orthorhombic KHg2AlS4 [I222]
functional: DFT-LDA
remark: doubtful: it includes the strain energy of another functional's geometry
E_form: -0.79 eV/atom

rhombohedral Lu4SnGe3O14 [R-3m]
functional: DFT (PBEsol)
E_form: -2.70 eV/atom

tetragonal Li2RaSiS4 [I-42m]
functional: PET-MAD-S 1.6 (machine-learned potential)
E_form: -1.54 eV/atom

Ag5Te2Se [C2/c]
functional: r2SCAN+D3(BJ)-ATM
E_form: -0.01 eV/atom

tetragonal La4CoBi2 [I4/mmm]
functional: hybrid DFT (HSE06)
remark: doubtful: it includes the strain energy of another functional's geometry
E_form: -0.72 eV/atom

monoclinic Ca2LaInSe4 [P2/m]
functional: WC
E_form: -1.72 eV/atom

monoclinic Ga3Al5PAs7 [Pm]
functional: hybrid DFT (HSE06)
E_form: -0.58 eV/atom

monoclinic BaCoSe2O8 [C2/m]
functional: WC
remark: doubtful: it includes the strain energy of another functional's geometry
E_form: -1.17 eV/atom

monoclinic La3Ag2Ga4 [C2/m]
functional: DFT (PBEsol)
E_form: -0.57 eV/atom

monoclinic CuI2Br [P21/m]
functional: TM
E_form: -0.32 eV/atom

rhombohedral TiVSnS6 [R3]
functional: r2SCAN+D3(BJ)
E_form: -0.97 eV/atom

monoclinic Ca4Bi4O8IBr3 [Cm]
functional: TM
remark: doubtful: it includes the strain energy of another functional's geometry
E_form: -2.07 eV/atom

orthorhombic Zr2Ir2SiGe [Pmn21]
functional: SevenNet-0 (machine-learned potential)
E_form: -0.99 eV/atom

Ti2InN [R3m]
functional: vdW-DF3-opt1
remark: doubtful: it includes the strain energy of another functional's geometry
E_form: -1.22 eV/atom

monoclinic Ir2P3N [P21]
functional: TPSS
remark: doubtful: it includes the strain energy of another functional's geometry
E_form: -0.24 eV/atom

La2PbI2 [R-3m]
functional: rVV10
E_form: -1.34 eV/atom

rhombohedral Ru2Co2NiAl5 [R-3m]
functional: MS-B86bl
remark: doubtful: it includes the strain energy of another functional's geometry
E_form: -0.71 eV/atom

trigonal CsRb3KNaAs2 [P3m1]
functional: DFT (PBEsol)
E_form: -0.30 eV/atom

monoclinic ScSbSeTe2 [C2/m]
functional: r2SCAN+D3(BJ)
E_form: -0.94 eV/atom

LaCoC2 [Cc]
functional: WC
remark: doubtful: it includes the strain energy of another functional's geometry
E_form: -0.33 eV/atom

cubic CuNi5Se8 [F-43m]
functional: DFT (r2SCAN)
E_form: -0.34 eV/atom

Y6CoBiSb [P-6]
functional: DFT (r2SCAN)
E_form: -0.60 eV/atom

tetragonal Co3Ga2Al [P4/mmm]
functional: DFT (r2SCAN)
E_form: -0.30 eV/atom

orthorhombic ScFe2CP [Cmcm]
functional: vdW-DF2
remark: doubtful: it includes the strain energy of another functional's geometry
E_form: -0.58 eV/atom

orthorhombic Al2In2PAsSb2 [Amm2]
functional: hybrid DFT (HSE06)
E_form: -0.33 eV/atom

trigonal CsScCdCl6 [P312]
functional: DFT-LDA
remark: doubtful: it includes the strain energy of another functional's geometry
E_form: -1.98 eV/atom

hexagonal PtTe2 [P63mc], nanosheet, 1 ML
functional: HSE06+D3(BJ)
remark: doubtful: it includes the strain energy of another functional's geometry
E_form: -0.20 eV/atom

orthorhombic LaPt3Al2 [Cmcm]
functional: rev-vdW-DF2
remark: doubtful: it includes the strain energy of another functional's geometry
E_form: -1.05 eV/atom

orthorhombic Ru3RhCo5 [Fmm2]
functional: DFT (PBEsol)
E_form: 0.12 eV/atom

tetragonal SrRuIrSi2 [I-4m2]
functional: r2SCAN+SOC
E_form: -0.86 eV/atom

trigonal BaSb2O6 [P-31m]
functional: MACE-MPA-0 (machine-learned potential)
E_form: -2.09 eV/atom

Li2TeI6 [R-3], sheet, 1 layer
functional: PBEsol+D3(BJ)
remark: doubtful: it includes the strain energy of another functional's geometry
E_form: -0.91 eV/atom